DFT results

crystal; symmetry; system; method; remark; result
V_O filled by one H in low-density amorphous InGaZnO4 (mass density 5.53 g/cm³); -; H attached to Zn (1.75 Å) and a second Zn (1.77 Å), 2.56 Å from the closest O, charge state q = 0; DFT-r2SCAN; a learned potential made the glass; net Bader charge of H -0.45 e
cubic Cu; Fm-3m, No. 225; H(i), 108-atom host supercell; DFT-r2SCAN; -; "H Bader charge -0.28 e; shortest hydrogen-copper distance 1.83 Å; number of nearest neighbors of the H atom 6; relaxation volume 2.7 Å³; one-third of the trace of the elastic dipole tensor 2.7 eV"
O vacancy holding one H in amorphous In-Zn oxide (In:Zn = 1:1); -; defect charge 0, H bridging In and Zn at 1.76 and 2.09 Å respectively, H to nearest O 2.40 Å; DFT-r2SCAN; a learned potential made the glass; net Bader charge of H -0.34 e
an O vacancy holding one H in amorphous Ga-Zn oxide (Ga:Zn = 2:1); -; charge 0, with H bonded to Ga at 1.62 Å, Ga at 1.75 Å, and 2.53 Å from the nearest O; DFT-r2SCAN; a learned potential made the glass; net Bader charge of H -0.47 e
interstitial H in amorphous In-Ga-Zn-O with an In:Ga:Zn atomic ratio of 2:1:2; -; H attached to Zn (1.74 Å) and a second Zn (1.95 Å), 2.37 Å from the closest O, charge state q = 0; DFT-r2SCAN; a learned potential made the glass; net Bader charge of H -0.21 e
additional H atom in a-Ta36Si14N50; -; in one cell, at the highest saddle of the easiest endless path, with nearby atoms N 1.24, N 1.44, Ta 2.02 Å away; DFT-r2SCAN; a learned potential made the glass; "q_Bader(H) 0.45 e; estimated partial volume per H atom 0.6 Å³; displacement of the most displaced host atom (N) 0.37 Å"
hexagonal MoP; P-6m2, No. 187; hydrogen hopping between interstitial positions, at the top of the highest barrier on the 3D diffusion pathway, 1 P and 2 Mo neighboring H; DFT-r2SCAN; -; "H Bader charge -0.48 e; volume of the H atom's Bader basin 3.4 Å³"
V_O containing one H in amorphous In_4Ga_2Zn_3O_x; -; H attached to In (1.89 Å) and a second In (1.91 Å), 2.78 Å from the closest O, charge state q = 0; DFT-r2SCAN; a learned potential made the glass; net Bader charge of H -0.45 e
O vacancy holding one H in amorphous Ga-Zn oxide (Ga:Zn = 1:1); -; defect charge 0, H bridging Ga and Zn at 1.73 and 1.84 Å respectively, H to nearest O 2.63 Å; DFT-r2SCAN; a learned potential made the glass; net Bader charge of H -0.44 e
TiC; Fm-3m; H trapped at a vacancy of C, H next to 6 Ti; DFT-r2SCAN; -; "H Bader charge -0.69 e; volume of the H atom's Bader basin 7.6 Å³"
V_O containing one H in amorphous In_1Ga_2Zn_1O_x; -; net charge 0, bond lengths: H-Ga 1.63 Å, H-In 2.29/2.31 Å, closest H-O contact: 2.56 Å; DFT-r2SCAN; a learned potential made the glass; net Bader charge of H -0.48 e
H_O (one H on an O site) in amorphous Ga2O3; -; H attached to Ga (1.69 Å) and a second Ga (1.72 Å), 2.54 Å from the closest O, charge state q = 0; DFT-r2SCAN; a learned potential made the glass; net Bader charge of H -0.43 e
TiSi2; Fddd; H migration by the interstitial mechanism, at the highest saddle for diffusion in three dimensions, H next to 2 Si and 1 Ti; DFT-r2SCAN; -; "H Bader charge -0.78 e; volume of the H atom's Bader basin 4.8 Å³"
trigonal NNb2; P-31m, No. 162; hydrogen hopping between interstitial positions, at the top of the highest barrier on the 3D diffusion pathway, 4 Nb and 3 N neighboring H; DFT-r2SCAN; -; "H Bader charge -0.57 e; volume of the H atom's Bader basin 4.0 Å³"
O vacancy holding one H in amorphous In-Ga oxide (In:Ga = 1:2); -; defect charge 0, H bridging Ga and In at 1.70 and 1.83 Å respectively, H to nearest O 2.25 Å; DFT-r2SCAN; a learned potential made the glass; net Bader charge of H -0.43 e
tetragonal NTi2; P42/mnm, No. 136; hydrogen trapped by the titanium vacancy, 3 Ti and 1 N around the hydrogen atom; DFT-r2SCAN; -; "H Bader charge -0.66 e; volume of the H atom's Bader basin 7.0 Å³"
V_O containing one H in amorphous In_1Ga_1Zn_2O_x; -; net charge 0, bond lengths: H-Ga 1.69 Å, H-Zn 1.85/1.92 Å, closest H-O contact: 2.55 Å; DFT-r2SCAN; a learned potential made the glass; net Bader charge of H -0.48 e
trigonal NV2; P-31m, No. 162; hydrogen hopping between interstitial positions, at the top of the highest barrier on the 3D diffusion pathway, 4 V and 3 N neighboring H; DFT-r2SCAN; -; "H Bader charge -0.51 e; volume of the H atom's Bader basin 3.6 Å³"
SiC; F-43m; interstitial H at the intrinsic stacking fault on (111), charge +1; r2SCAN (VASP); -; "QTAIM charge of H at the energetically most favorable site in the fault 0.1 e; minimum H–C separation for the most stable site within the fault 1.112 Å; QTAIM charge of H at a site remote from the fault 0.1 e; minimum H–C distance far from the fault plane 1.113 Å"
H at an interstitial site in amorphous In-Zn oxide (In:Zn = 1:5 at. ratio); -; H attached to Zn (1.73 Å) and a second Zn (1.76 Å), 2.44 Å from the closest O, charge state q = 0; DFT-r2SCAN; a learned potential made the glass; net Bader charge of H -0.26 e
O vacancy holding one H in amorphous Ga-Zn oxide (Ga:Zn = 1:2); -; H attached to Zn (1.67 Å) and a second Zn (1.68 Å), 2.59 Å from the closest O, charge state q = 0; DFT-r2SCAN; a learned potential made the glass; net Bader charge of H -0.41 e
hexagonal AlNTi2; P63/mmc, No. 194; H(i), H adjacent to 1 Al and 3 Ti, the most stable position when ZPE is not included; DFT-r2SCAN; -; "H Bader charge -0.95 e; volume of the H atom's Bader basin 6.4 Å³"
Co; Fm-3m; H migration by the interstitial mechanism, ferromagnetic, at the highest saddle for diffusion in three dimensions, H next to 3 Co; RPBE; -; "H Bader charge -0.28 e; volume of the H atom's Bader basin 3.0 Å³; atomic magnetic moment of hydrogen 0.02 Bohr magnetons; change in total magnetic moment relative to the perfect crystal -0.8 Bohr magnetons"
an extra H atom in amorphous WSi2; -; in one cell, at the highest saddle of the easiest endless path, with nearby atoms Si 1.74, W 1.81, W 2.24 Å away; DFT-r2SCAN; a learned potential made the glass; "q_Bader(H) -0.50 e; estimated partial volume per H atom 2.8 Å³; displacement of the most displaced host atom (Si) 0.20 Å"